Q: What does r2SCAN give for Cd3Sn2SSe4 (R3m) (remark: without LO-TO splitting)?
A: The maximum zone-center phonon frequency (no LO-TO splitting) is 214 cm⁻¹.

Task: estimate the PET-OMAD-S (machine-learned potential) result for VWSb4 (Cm).
Answer: polycrystalline shear modulus in the Voigt-Reuss-Hill approximation 69.72 GPa, Young's modulus E in the Hill approximation 172.8 GPa, isotropic Poisson ratio (VRH) 0.239, polycrystalline longitudinal sound velocity 4.582 km s⁻¹, S-wave velocity of the polycrystalline material 2.682 km s⁻¹ and Θ_D (elastic) 322.9 K

Task: estimate the r2SCAN result for Ca4Po3Te (Pm-3m) (+3.6% biaxial strain in the (001) plane, other dimensions held).
Answer: static dielectric constant ε_0 15.3

Q: What does v2-sregTM give for double perovskite MgBa2TeO6?
A: The computed direct gap E_g,dir is 2.524 eV.

Q: What does BEEF-vdW give for In3AuSc4 (P4/mmm)?
A: The density of electronic states g(E) within roughly 0.2 eV on either side of the Fermi level is 0.986 states/eV per atom.

Q: What does PBEsol give for NbRhZn (I4mm) (remark: without LO-TO splitting)?
A: The maximum zone-center phonon frequency (no LO-TO splitting) is 241 cm⁻¹.

Task: estimate the HSE06 result for InYSTe (R3m).
Answer: ΔH_f -1.35 eV atom⁻¹

Task: estimate the HSE06 result for SrBaAsI (R3m).
Answer: computed band-gap energy 2.08 eV

Task: estimate the optB88-vdW result for AlB3N3As (R3m).
Answer: density of electronic states g(E) within roughly 0.2 eV on either side of the Fermi level 0.102 states/eV per atom

Task: estimate the PBEsol result for Ge3Si2C (P3m1).
Answer: average volume per atom 18.1 Å3/atom

Q: What does PET-OMAD-S+D3(BJ) (machine-learned potential) give for AgSc5S8 (F-43m)?
A: The lowest optical-branch frequency at the BZ center (negative for an imaginary mode) is 76.83 cm⁻¹, the κ_l,avg (300 K) is 2.055 W/m·K and the average lattice thermal conductivity of the isotopically pure crystal at room temperature is 2.059 W/m·K.

Q: What does rVV10+SOC give for ordered Mg0.5Zn0.5ThN2 (Pmm2)?
A: The bulk modulus is 102 GPa.